Q: What does PBEsol give for FrLi3S2 in P-3m1?
A: The elastic constant C13 is 6.60 GPa, the elastic constant C33 is 8.03 GPa, the elastic constant C44 is 6.18 GPa, the Poisson's ratio (Hill average) is 0.290, the longitudinal speed of sound in a polycrystal is 2.291 km/s and the transverse speed of sound in a polycrystal is 1.246 km/s.

Task: estimate the PBEsol result for V<sub>3</sub>Cr<sub>2</sub>Al in P4/mmm.
Answer: formation energy -0.12 eV/atom

Q: What does PBEsol give for Fe<sub>2</sub>Pd<sub>2</sub>Ni<sub>3</sub> in C2/m?
A: The lattice constant a is 8.195 Å, the lattice constant b is 3.597 Å, the lattice constant c is 5.754 Å, the density is 9.902 g/cm³, the mean distance to the nearest neighbour is 2.512 Å and the β of the conventional cell is 98.10 °.

Q: What does PBEsol give for La<sub>2</sub>Co<sub>2</sub>ZnCd in P-3m1 (remark: without LO-TO splitting)?
A: The highest zone-center phonon is 220 cm-1.

Q: What does PBEsol give for YLuIn<sub>2</sub>Al<sub>4</sub> in P4/mmm?
A: The volume is 20.0 Å³/atom.

Q: What does AM05 give for BaAlBr<sub>6</sub> in Fm-3m (with the lattice vectors of CaAlBr<sub>6</sub>)?
A: The density of states within about 0.2 eV of the Fermi level is 0.980 states/eV per atom.

Q: What does LDA give for double perovskite strontium aluminum niobate (+3.6% [111] uniaxial strain) (remark: doubtful: the result may have an error that comes from the set-up or the analysis)?
A: The hole mass (harmonic mean over directions) is 1.179 m_e.

Task: estimate the HSE06 result for BaFe4O7 in P63/m (+0.75% uniaxial strain along [1-100]) (remark: not the ground state).
Answer: magnetic moment 1.67 μB/atom

Task: estimate the PBEsol result for Ga<sub>2</sub>InPAs<sub>2</sub> in Imm2.
Answer: volume 23.5 Å³/atom

Task: estimate the HSE06+D3 result for C<sub>5</sub>H<sub>13</sub>Cl<sub>3</sub>N<sub>2</sub>Mg in P2<sub>1</sub>.
Answer: computed smallest direct gap 7.069 eV and hole mass (harmonic mean over directions) 5.462 m_e

Q: What does rev-vdW-DF2 give for Ga<sub>5</sub>Al<sub>3</sub>Se<sub>5</sub>S<sub>3</sub> in P3m1?
A: The computed band gap is 1.04 eV.

Q: What does r2SCAN+D3(BJ) give for GaSeS in P-1?
A: The electron effective mass is 0.22 m_e.

Q: What does PBEsol give for Ag<sub>2</sub>CdSiSe<sub>2</sub>Te<sub>2</sub> in Pc?
A: The volume is 27.6 Å³/atom.

Q: What does r2SCAN+rVV10 give for Ti<sub>5</sub>Rh<sub>4</sub>Al in P4/mmm?
A: The formation energy is -0.69 eV/atom.

Q: What does PET-OMat-S (machine-learned potential) give for Cr<sub>5</sub>W<sub>2</sub> in I4/mmm?
A: The volume is 13.0 Å³/atom.

Task: estimate the CHGNet 0.3.0 (machine-learned potential) result for K2NiF4-type calcium orthogermanate ((100) in-plane biaxial strain of +0.75%).
Answer: energy relative to the unstrained cell 1.091 meV/atom and mean in-plane stress, positive in tension 1.842 GPa